Cs2ZnBiH (P2_1/m, #11)
functional: r²SCAN+rVV10
electrons per atom (filled shells, Cs 5p): 6.0
band centre from the valence band top (filled shells, Cs 5p): -9.49 eV
electrons per atom (filled shells, Zn 3d): 10
band centre from the valence band top (filled shells, Zn 3d): -6.87 eV
electrons per atom (filled shells, Bi 6s): 1.8
band centre from the valence band top (filled shells, Bi 6s): -9.79 eV

La11Ru3C18 (R-3, #148)
functional: r²SCAN
electrons per atom (filled shells, C 2p): 3.0
band centre from the Fermi level (filled shells, C 2p): -5.07 eV

YPuAs2 (R-3m, #166)
functional: r²SCAN
electrons per atom (filled shells, As 4p): 3.8
band centre from the Fermi level (filled shells, As 4p): -2.26 eV

La2Zn3Si6 (Cmcm, #63)
functional: r²SCAN
electrons per atom (filled shells, Si 3p): 3.1
band centre from the Fermi level (filled shells, Si 3p): -3.36 eV

rubidium germanium bromide (Pna2_1, #33)
functional: r²SCAN+rVV10
electrons per atom (filled shells, Rb 4p): 6.0
band centre from the valence band top (filled shells, Rb 4p): -10.70 eV
electrons per atom (filled shells, Ge 4s): 1.9
band centre from the valence band top (filled shells, Ge 4s): -6.70 eV
electrons per atom (filled shells, Ge 4p): 1.8
electrons per atom (filled shells, Br 4p): 5.4

La3Pd2Cu3 (Cmcm, #63)
functional: r²SCAN
electrons per atom (filled shells, Cu 3d): 9.7
band centre from the Fermi level (filled shells, Cu 3d): -3.02 eV

Fe4CoSiB2 (I4/mcm, #140)
functional: r²SCAN
electrons per atom (filled shells, Fe 3d): 6.8
band centre from the Fermi level (filled shells, Fe 3d): -3.03 eV
electrons per atom (filled shells, Co 3d): 7.8
band centre from the Fermi level (filled shells, Co 3d): -2.93 eV
electrons per atom (filled shells, Si 3p): 3.2
band centre from the Fermi level (filled shells, Si 3p): -4.83 eV

NaPb2IO6 (P2_1/c, #14)
functional: r²SCAN
electrons per atom (filled shells, O 2p): 5.0
band centre from the valence band top (filled shells, O 2p): -2.39 eV

GdZnPO (R-3m)
functional: r²SCAN
electrons per atom (filled shells, Gd 5d): 1.5
band centre from the valence band top (filled shells, Gd 5d): -4.44 eV
electrons per atom (filled shells, Gd 4f): 7.1
band centre from the valence band top (filled shells, Gd 4f): -4.91 eV
electrons per atom (filled shells, Zn 3d): 10
band centre from the valence band top (filled shells, Zn 3d): -7.37 eV

ZrAuInGa (Pmmm, #47)
functional: r²SCAN
electrons per atom (filled shells, Zr 4d): 3.3
band centre from the Fermi level (filled shells, Zr 4d): -2.17 eV
electrons per atom (filled shells, Au 5d): 9.6
band centre from the Fermi level (filled shells, Au 5d): -4.99 eV
electrons per atom (filled shells, In 5s): 1.1
band centre from the Fermi level (filled shells, In 5s): -6.11 eV

Sr2CaZn2 (P4/mbm, #127)
functional: r²SCAN
electrons per atom (filled shells, Zn 3d): 10
band centre from the Fermi level (filled shells, Zn 3d): -7.33 eV

Tl2BeSiTe4 (I-42m, #121)
functional: r²SCAN+rVV10
electrons per atom (filled shells, Tl 6s): 1.8
band centre from the valence band top (filled shells, Tl 6s): -4.85 eV
electrons per atom (filled shells, Tl 6p): 1.2
electrons per atom (filled shells, Si 3p): 2.4
electrons per atom (filled shells, Te 5s): 1.7
band centre from the valence band top (filled shells, Te 5s): -10.63 eV